{"compound": "orthorhombic tellurium trioxide", "space_group": "Pnna", "system": "at 600 kelvin", "method": "DFT-r2SCAN", "grain-interior phonon thermal conductivity parallel to a at 100 nm grain size [W m-1 K-1]": 6.2, "intragrain lattice thermal conductivity along b for a grain size of 100 nm [W m-1 K-1]": 5.4, "lattice thermal conductivity along the c axis within a single 100 nm grain [W m-1 K-1]": 5.4}
{"compound": "orthorhombic Ba2Se3", "space_group": "Cmc2_1", "system": "at 300 kelvin", "method": "r²SCAN+rVV10", "grain-interior phonon thermal conductivity parallel to a at 100 nm grain size [W m-1 K-1]": 0.61, "intragrain lattice thermal conductivity along b for a grain size of 100 nm [W m-1 K-1]": 0.55, "lattice thermal conductivity along the c axis within a single 100 nm grain [W m-1 K-1]": 0.66}
{"compound": "tetragonal Mn2SrP2", "space_group": "I4/mmm", "system": "at 300 kelvin", "method": "DFT-r2SCAN", "grain-interior phonon thermal conductivity parallel to a at 100 nm grain size [W m-1 K-1]": 4.9, "intragrain lattice thermal conductivity along b for a grain size of 100 nm [W m-1 K-1]": 4.9, "lattice thermal conductivity along the c axis within a single 100 nm grain [W m-1 K-1]": 2.0}
{"compound": "banalsite (Al4BaNa2Si4O16)", "space_group": "Iba2", "system": "at 600 kelvin", "method": "DFT-r2SCAN", "grain-interior phonon thermal conductivity parallel to a at 100 nm grain size [W m-1 K-1]": 1.6, "intragrain lattice thermal conductivity along b for a grain size of 100 nm [W m-1 K-1]": 1.9, "lattice thermal conductivity along the c axis within a single 100 nm grain [W m-1 K-1]": 2.1}
{"compound": "wurtzstannite copper zinc germanium sulfide", "system": "at 300 kelvin", "method": "DFT-r2SCAN", "grain-interior phonon thermal conductivity parallel to a at 100 nm grain size [W m-1 K-1]": 3.7, "intragrain lattice thermal conductivity along b for a grain size of 100 nm [W m-1 K-1]": 3.0, "lattice thermal conductivity along the c axis within a single 100 nm grain [W m-1 K-1]": 3.7}
{"compound": "YCr(BO3)2", "space_group": "R-3", "system": "at 300 K", "method": "r²SCAN+U", "grain-interior phonon thermal conductivity parallel to a at 100 nm grain size [W m-1 K-1]": 8.1, "intragrain lattice thermal conductivity along b for a grain size of 100 nm [W m-1 K-1]": 8.1, "lattice thermal conductivity along the c axis within a single 100 nm grain [W m-1 K-1]": 5.7}
{"compound": "orthorhombic basic copper iodate", "space_group": "Pnma", "system": "at 300 kelvin", "method": "r²SCAN+rVV10", "grain-interior phonon thermal conductivity parallel to a at 100 nm grain size [W m-1 K-1]": 2.4, "intragrain lattice thermal conductivity along b for a grain size of 100 nm [W m-1 K-1]": 4.1, "lattice thermal conductivity along the c axis within a single 100 nm grain [W m-1 K-1]": 1.5}
{"compound": "CaIn2O4", "space_group": "Cmcm", "system": "at 600 K", "method": "DFT-r2SCAN", "grain-interior phonon thermal conductivity parallel to a at 100 nm grain size [W m-1 K-1]": 3.6, "intragrain lattice thermal conductivity along b for a grain size of 100 nm [W m-1 K-1]": 2.4, "lattice thermal conductivity along the c axis within a single 100 nm grain [W m-1 K-1]": 2.5}
{"compound": "monoclinic Ag3YP2S8", "space_group": "C2/c", "system": "at 300 kelvin", "method": "DFT-r2SCAN", "grain-interior phonon thermal conductivity parallel to a at 100 nm grain size [W m-1 K-1]": 0.47, "intragrain lattice thermal conductivity along b for a grain size of 100 nm [W m-1 K-1]": 0.53, "lattice thermal conductivity along the c axis within a single 100 nm grain [W m-1 K-1]": 0.60}
{"compound": "monoclinic Sc2GeO5", "space_group": "C2/c", "system": "at 300 kelvin", "method": "DFT-r2SCAN", "grain-interior phonon thermal conductivity parallel to a at 100 nm grain size [W m-1 K-1]": 5.5, "intragrain lattice thermal conductivity along b for a grain size of 100 nm [W m-1 K-1]": 4.9, "lattice thermal conductivity along the c axis within a single 100 nm grain [W m-1 K-1]": 5.3}
{"compound": "scheelite-type potassium periodate", "system": "at 300 kelvin", "method": "DFT-r2SCAN", "grain-interior phonon thermal conductivity parallel to a at 100 nm grain size [W m-1 K-1]": 1.1, "intragrain lattice thermal conductivity along b for a grain size of 100 nm [W m-1 K-1]": 1.1, "lattice thermal conductivity along the c axis within a single 100 nm grain [W m-1 K-1]": 1.1}
{"compound": "monoclinic GeIrTe", "space_group": "P2_1/c", "system": "at 300 kelvin", "method": "DFT-r2SCAN", "grain-interior phonon thermal conductivity parallel to a at 100 nm grain size [W m-1 K-1]": 8.4, "intragrain lattice thermal conductivity along b for a grain size of 100 nm [W m-1 K-1]": 10, "lattice thermal conductivity along the c axis within a single 100 nm grain [W m-1 K-1]": 9.4}
{"compound": "AlO(OH)", "space_group": "Pmn21", "system": "at 600 K", "method": "DFT-r2SCAN", "grain-interior phonon thermal conductivity parallel to a at 100 nm grain size [W m-1 K-1]": 15, "intragrain lattice thermal conductivity along b for a grain size of 100 nm [W m-1 K-1]": 8.5, "lattice thermal conductivity along the c axis within a single 100 nm grain [W m-1 K-1]": 9.2}
{"compound": "triclinic potassium europium double molybdate", "space_group": "P-1", "system": "at 300 kelvin", "method": "DFT-r2SCAN", "grain-interior phonon thermal conductivity parallel to a at 100 nm grain size [W m-1 K-1]": 1.6, "intragrain lattice thermal conductivity along b for a grain size of 100 nm [W m-1 K-1]": 1.5, "lattice thermal conductivity along the c axis within a single 100 nm grain [W m-1 K-1]": 0.99}
{"compound": "rhombohedral RuAgCa2O6", "space_group": "R3", "system": "at 600 kelvin", "method": "DFT-r2SCAN", "grain-interior phonon thermal conductivity parallel to a at 100 nm grain size [W m-1 K-1]": 1.9, "intragrain lattice thermal conductivity along b for a grain size of 100 nm [W m-1 K-1]": 1.9, "lattice thermal conductivity along the c axis within a single 100 nm grain [W m-1 K-1]": 1.6}
{"compound": "monoclinic hafnium(IV) nitride", "space_group": "C2/m", "system": "at 300 kelvin", "method": "DFT-r2SCAN", "grain-interior phonon thermal conductivity parallel to a at 100 nm grain size [W m-1 K-1]": 5.9, "intragrain lattice thermal conductivity along b for a grain size of 100 nm [W m-1 K-1]": 12, "lattice thermal conductivity along the c axis within a single 100 nm grain [W m-1 K-1]": 6.7}
{"compound": "monoclinic Zn2Ge2As3P", "space_group": "C2", "system": "at 600 kelvin", "method": "DFT-r2SCAN", "grain-interior phonon thermal conductivity parallel to a at 100 nm grain size [W m-1 K-1]": 4.3, "intragrain lattice thermal conductivity along b for a grain size of 100 nm [W m-1 K-1]": 4.7, "lattice thermal conductivity along the c axis within a single 100 nm grain [W m-1 K-1]": 4.5}
{"compound": "Sr2SnS3F2", "space_group": "Pnma", "system": "at 300 K", "method": "DFT-r2SCAN", "grain-interior phonon thermal conductivity parallel to a at 100 nm grain size [W m-1 K-1]": 2.0, "intragrain lattice thermal conductivity along b for a grain size of 100 nm [W m-1 K-1]": 1.2, "lattice thermal conductivity along the c axis within a single 100 nm grain [W m-1 K-1]": 1.5}
{"compound": "orthorhombic Ca2BiO6As", "space_group": "Cmc2_1", "system": "at 600 kelvin", "method": "DFT-r2SCAN", "grain-interior phonon thermal conductivity parallel to a at 100 nm grain size [W m-1 K-1]": 1.0, "intragrain lattice thermal conductivity along b for a grain size of 100 nm [W m-1 K-1]": 0.72, "lattice thermal conductivity along the c axis within a single 100 nm grain [W m-1 K-1]": 1.4}
{"compound": "orthorhombic calcium thioaluminate", "space_group": "Fddd", "system": "at 600 kelvin", "method": "DFT-r2SCAN", "grain-interior phonon thermal conductivity parallel to a at 100 nm grain size [W m-1 K-1]": 1.7, "intragrain lattice thermal conductivity along b for a grain size of 100 nm [W m-1 K-1]": 1.3, "lattice thermal conductivity along the c axis within a single 100 nm grain [W m-1 K-1]": 0.78}
{"compound": "Ca3Mg2Cu2P4", "space_group": "P-3m1", "system": "at 600 K", "method": "DFT-r2SCAN", "grain-interior phonon thermal conductivity parallel to a at 100 nm grain size [W m-1 K-1]": 2.6, "intragrain lattice thermal conductivity along b for a grain size of 100 nm [W m-1 K-1]": 2.6, "lattice thermal conductivity along the c axis within a single 100 nm grain [W m-1 K-1]": 1.4}
{"compound": "orthorhombic SnIn2TeO8", "space_group": "Cmmm", "system": "at 300 kelvin", "method": "DFT-r2SCAN", "grain-interior phonon thermal conductivity parallel to a at 100 nm grain size [W m-1 K-1]": 14, "intragrain lattice thermal conductivity along b for a grain size of 100 nm [W m-1 K-1]": 8.0, "lattice thermal conductivity along the c axis within a single 100 nm grain [W m-1 K-1]": 15}
{"compound": "Ag6TaVS8", "space_group": "P-4m2", "system": "at 300 K", "method": "r²SCAN+rVV10", "grain-interior phonon thermal conductivity parallel to a at 100 nm grain size [W m-1 K-1]": 0.81, "intragrain lattice thermal conductivity along b for a grain size of 100 nm [W m-1 K-1]": 0.81, "lattice thermal conductivity along the c axis within a single 100 nm grain [W m-1 K-1]": 0.90}
{"compound": "trigonal VIn2Te4", "space_group": "P-3m1", "system": "at 300 kelvin", "method": "r²SCAN+rVV10", "grain-interior phonon thermal conductivity parallel to a at 100 nm grain size [W m-1 K-1]": 4.5, "intragrain lattice thermal conductivity along b for a grain size of 100 nm [W m-1 K-1]": 4.5, "lattice thermal conductivity along the c axis within a single 100 nm grain [W m-1 K-1]": 0.57}